When tetragonal TaFeBa2O6 [P4/mmm] is calculated with MACE-MPA-0 (machine-learned potential) (remark: not the ground state), the bulk elastic modulus is 141 GPa.
When orthorhombic Ag3SCl2 [Immm] is calculated with SevenNet-l3i5 (machine-learned potential) (remark: doubtful: it relaxed to a cell whose proportions differ from the given one's by over 8%), the bulk elastic modulus is 43 GPa.
We ran DFT (LDA) on monoclinic TlHgCuTe3 [Cm] and found that its bulk elastic modulus is 48 GPa.
Experiment gives K (Im-3m) a bulk modulus of 3.2 GPa (bcc, 298 K). When body-centered cubic K is calculated with WC, the bulk elastic modulus is 3 GPa.
We ran DFT-PBEsol on tetragonal Al7Ni3Pt2Ir2 [P4/mmm] and found that its bulk elastic modulus is 202 GPa.
We ran MACE-MPA-0+D3(BJ) (machine-learned potential) on monoclinic HgCa2O2Br2 [C2/m] and found that its bulk elastic modulus is 49 GPa.
We ran SevenNet-0 (machine-learned potential) on Rh2Pt7 [P-31m] and found that its bulk elastic modulus is 241 GPa.
When rhombohedral MoV3Ti2 [R-3m] is calculated with HSEsol, the bulk elastic modulus is 193 GPa.